First-principles data

the reaction Hf(N(CH3)2)3(NH2)(Cp)* + H* → Hf(N(CH3)2)2(NH2)(Cp)* + HN(CH3)2* on Hf/N-terminated HfN(100) was studied in r²SCAN+rVV10//rev-vdW-DF2 (remark: the same calculation in rev-vdW-DF2 missed its lab check; a much lower path may exist), where its activation energy Ea (reference: reactants adsorbed separately) equals 2.10 eV.
Within r²SCAN+rVV10, a cluster of 6 indium atoms on hydroxylated monoclinic HfO2(-111) with 2.3 terminal OH per nm² and 2.3 bridging OH per nm² (minimum-energy configuration found, non-reacted with the surface) (remark: this method missed its lab check) is found to have a cluster binding energy per atom vs. separated adatoms on the surface (positive = bound) of 0.38 eV, a binding energy of one atom to the rest of the adsorbed cluster, relative to an isolated adatom (positive if bound) of 0.54 eV, an Eb = (E_slab + n E_atom − E_cluster/slab)/n of 2.00 eV, an energy cost of dividing into two surface-bound clusters with 4 and 2 atoms of 1.06 eV and an energy cost of dividing into two surface-bound clusters with 3 and 3 atoms of 1.02 eV.
Within DFT (PBEsol), the band of the bend of CH bonded to two C and Pt (mixed with the bend of CH bonded to two C and Ir; the 3rd highest in wavenumber of 4 such; 2 modes per cell) at the reacting site after the step Pt(MeCp)Me3 → Pt(MeCp)Me2* + Me* on bare (111)-oriented Ir (simulation cell of 1.0 nm²) (remark: such values missed their lab check in r2SCAN+rVV10; other bonds also changed, which the equation doesn't show; the product may have lower forms) is found to have an intensity-weighted harmonic frequency ΣI_iω_i/ΣI_i of 890 cm-1.
C on O's site in rutile SnO2 in P42/mnm (net spin 0 μB at charge +4 and 1 μB at charge +3, in a metastable form at charge +4 and +3) was studied in HISS (remark: it has rearranged away from the named sites; one charge is never the lowest (negative U); the same atoms are lower as another defect; an unsure charge correction; from an extrapolated curve; such values missed their lab check), where its ΔE_rel at q = +3, initial geometry q = +4 equals 1.40 eV and its Huang–Rhys factor on the q = +3 potential energy surface, starting from the q = +4 structure equals 38.